Mg2CdI6 (space group C2/m) by LDA (remark: doubtful) => harmonic average of the effective mass of holes over crystal directions 0.874 m_0
HgB<sub>2</sub>GeO<sub>6</sub> (space group R-3, rhombohedral), (11-20)-plane biaxial strain: -0.75% by GGA-PBEsol (remark: doubtful) => harmonic average of the effective mass of holes over crystal directions 1.715 m_0
CaBr<sub>2</sub> (space group R-3m, rhombohedral), with the lattice vectors of SrBr<sub>2</sub> by rev-vdW-DF2 => harmonic average of the effective mass of holes over crystal directions 1.139 m_0
HfCa<sub>2</sub>GeO<sub>6</sub> (space group I4/m, tetragonal) by r²SCAN (remark: doubtful) => harmonic average of the effective mass of holes over crystal directions 1.892 m_0
Ga2AlB2As5 (space group Cm), -0.5% biaxial strain in the (010) plane by GGA-PBEsol (remark: doubtful: the gap is so narrow that the bands may be inverted) => harmonic average of the effective mass of holes over crystal directions 0.324 m_0
Ba4SbAsBr2 (space group I-4m2) by LDA => harmonic average of the effective mass of holes over crystal directions 0.326 m_0
K4Ta3NbO12 (space group Im-3m) by r²SCAN-L (remark: doubtful) => harmonic average of the effective mass of holes over crystal directions 1.558 m_0
ordered Sr<sub>0.5</sub>Ca<sub>0.5</sub>MoO<sub>4</sub> (space group I-4, tetragonal) by SCAN (remark: doubtful) => harmonic average of the effective mass of holes over crystal directions 2.349 m_0
rhombohedral Al1 Ga4 In1 N6 (space group R3) by r²SCAN+rVV10 => harmonic average of the effective mass of holes over crystal directions 0.466 m_0
Ba<sub>2</sub>C<sub>3</sub> (space group Pnnm, orthorhombic) by PBEsol+D3 => harmonic average of the effective mass of holes over crystal directions 0.904 m_0
Ti<sub>3</sub>Ca<sub>4</sub>O<sub>10</sub> (space group I4/mmm, tetragonal) by AM05 => harmonic average of the effective mass of holes over crystal directions 1.262 m_0
TiZrPtSe<sub>6</sub> (space group Cm, monoclinic) by r²SCAN+rVV10 => harmonic average of the effective mass of holes over crystal directions 0.713 m_0